| crystal | system | functional | remark | thermochemical threshold energy at 0 K [eV] |
|---|---|---|---|---|
| electron-impact ion-pair formation of Y⁺ and F⁻ from gas-phase YF | - | r2SCAN-D4//ωB97X-D3(BJ) | not checked against measurements; a ground state's spin is unsure | 9.50 |
| gas-phase dissociative ionization e⁻ + Sb(OEt)3 → Sb(OEt)2 + OEt⁺ (rearranged) + 2 e⁻ | - | PBE0-D3(BJ)//ωB97X-D3(BJ) | not checked against measurements | 9.44 |
| gas-phase dissociative electron attachment e⁻ + SnHMe → SnMe⁻ + H | - | PBE0-D3(BJ)//ωB97X-D3(BJ) | not checked against measurements | 1.56 |
| formation of the TiF2(NH3)⁺/F⁻ ion pair in electron collisions with free TiF3(NH3) molecules | - | PBE0-D3(BJ)//ωB97X-D3(BJ) | not checked against measurements | 9.20 |
| dissociative electron ionisation of an isolated SnFI molecule giving neutral SnF, I⁺ and 2 outgoing electrons | - | PBE0-D3(BJ)//ωB97X-D3(BJ) | not checked against measurements | 13.20 |
| the gas-phase dissociative ionization e⁻ + SiF3(OH) → SiF3⁺ + OH + 2 e⁻ | - | B2GP-PLYP-D3(BJ)//ωB97X-D3(BJ) | not checked against measurements | 14.99 |
| gas-phase dissociative ionization e⁻ + HfCp2(OH) → HfCp2⁺ + OH + 2 e⁻ | - | B2GP-PLYP-D3(BJ)//ωB97X-D3(BJ) | not checked against measurements | 10.85 |
| gas-phase dissociative electron attachment e⁻ + BCl(NMe2)2 → B(NMe2)2 + Cl⁻ | - | B2GP-PLYP-D3(BJ)//ωB97X-D3(BJ) | not checked against measurements | 1.65 |
| gas-phase dissociative electron attachment e⁻ + CF3CHFCF3 → i-C3F7⁻ + H | parent molecule: 1,1,1,2,3,3,3-heptafluoropropane | ωB97M-V//ωB97X-D3(BJ) | not checked against measurements | 1.74 |
| electron-attachment-induced NH2 loss from gas-phase SiF2(NH2)2 giving SiF2(NH2)⁻ | - | B2GP-PLYP-D3(BJ)//ωB97X-D3(BJ) | not checked against measurements | 3.36 |
| dissociative electron ionisation of an isolated CHI molecule giving neutral CI, H⁺ and 2 outgoing electrons | - | B2GP-PLYP-D3(BJ)//ωB97X-D3(BJ) | this method's mean absolute error is over its lab check's limit; a ground state's spin is unsure | 16.96 |
| gas-phase dissociative ionization e⁻ + Rh(iPr-amd)(CO)2 → Rh(CO)2 + iPr-amd⁺ (rearranged) + 2 e⁻ | iPr-amd: N,N'-diisopropylacetamidinato | B2GP-PLYP-D3(BJ)//ωB97X-D3(BJ) | not checked against measurements | 9.71 |
| the gas-phase dissociative electron attachment e⁻ + InCl(NEtMe) → In(NEtMe)⁻ + Cl | - | PBE0-D3(BJ)//ωB97X-D3(BJ) | not checked against measurements | 2.33 |
| gas-phase dissociative electron attachment e⁻ + MoCp(OH) → Mo(OH)⁻ + Cp | - | PBE0-D3(BJ)//ωB97X-D3(BJ) | not checked against measurements | 3.45 |
| gas-phase DEA pathway from IrF3(OH) to the fragment anion OH⁻ and its neutral counterpart IrF3 | - | B2GP-PLYP-D3(BJ)//ωB97X-D3(BJ) | not checked against measurements | 1.51 |
| gas-phase dissociative electron attachment e⁻ + InEt(hmds) → In(hmds) + C2H5⁻ | hmds: bis(trimethylsilyl)amido | B2GP-PLYP-D3(BJ)//ωB97X-D3(BJ) | not checked against measurements | 0.77 |
| gas-phase dissociative electron attachment e⁻ + MoCp2Br2 → MoCp2Br + Br⁻ | - | PBE0-D3(BJ)//ωB97X-D3(BJ) | not checked against measurements | -0.88 |
| gas-phase dissociative electron attachment e⁻ + ZrCp(NMe2)2 → Zr(NMe2)2⁻ + Cp | - | PBE0-D3(BJ)//ωB97X-D3(BJ) | not checked against measurements | 4.08 |
| gas-phase electron-impact dissociative ionization e + NHF2 → NF2⁺ + H + 2e | - | PBE0-D3(BJ)//ωB97X-D3(BJ) | not checked against measurements | 14.62 |
| reaction Ta(CF3)F4(g) + e⁻ → Ta(CF3)F3⁻(g) + F(g) | - | r2SCAN-D4//ωB97X-D3(BJ) | not checked against measurements | 4.44 |
| the gas-phase dissociative ionization e⁻ + C2F5CH2OH → CF3CFCH2OH⁺ (rearranged) + F + 2 e⁻ | parent molecule: 2,2,3,3,3-pentafluoro-1-propanol | B2GP-PLYP-D3(BJ)//ωB97X-D3(BJ) | this method's mean absolute error is over its lab check's limit | 13.29 |
| gas-phase dissociative attachment (e + CH2=CF → H + C2HF⁻) | parent molecule: 1-fluorovinyl radical | B2GP-PLYP-D3(BJ)//ωB97X-D3(BJ) | not checked against measurements | 2.38 |
| reaction Co(O)H2(g) + e⁻ → CoH2⁻(g) + O(g) | - | B2GP-PLYP-D3(BJ)//ωB97X-D3(BJ) | not checked against measurements; the double hybrid and the other functionals disagree; spin-contaminated; a species has a lower, rearranged form; the neutral has a lower form | 0.34 |
| dissociative electron capture by gaseous SeOF3 to give SeOF2 + F⁻ | - | ωB97M-V//ωB97X-D3(BJ) | not checked against measurements | -2.50 |
| the gas-phase dissociative ionization e⁻ + AlH(OSiMe3) → Al(OSiMe3) + H⁺ + 2 e⁻ | - | CCSD(T)//ωB97X-D3(BJ) | not checked against measurements | 15.02 |
| dipolar dissociation (DD) channel e⁻ + Zn(NH2)2 → [NH2]⁻ + [Zn(NH2)]⁺ + e⁻ (gas phase) | - | PBE0-D3(BJ)//ωB97X-D3(BJ) | not checked against measurements | 10.97 |
| gas-phase dissociative electron attachment e⁻ + SiMe2F(NHSiMe3) → SiMeF(NHSiMe3) + CH3⁻ | - | ωB97M-V//ωB97X-D3(BJ) | not checked against measurements | 4.10 |
| the gas-phase dissociative electron attachment e⁻ + Et2S2 → CH3CH2S⁻ + CH3CH2S | parent molecule: diethyl disulfide | CCSD(T)//ωB97X-D3(BJ) | not checked against measurements | 0.86 |
| dissociative electron ionisation of an isolated GeCl2I molecule giving neutral GeClI, Cl⁺ and 2 outgoing electrons | - | PBE0-D3(BJ)//ωB97X-D3(BJ) | not checked against measurements | 15.16 |
| gas-phase electron-impact dissociative ionization e + TiCl2(NH2) → TiCl(NH2)⁺ + Cl + 2e | - | CCSD(T)//ωB97X-D3(BJ) | not checked against measurements | 12.12 |
| OH⁻ formation via Hf atom loss upon electron attachment to gas-phase Hf(OH) | - | r2SCAN-D4//ωB97X-D3(BJ) | not checked against measurements; an atom's spin-orbit lowering may be too small | 4.01 |
| gas-phase dissociative ionization e⁻ + Zr(NCO)(OMe)3 → Zr(OMe)3⁺ + NCO + 2 e⁻ | - | r2SCAN-D4//ωB97X-D3(BJ) | not checked against measurements | 10.97 |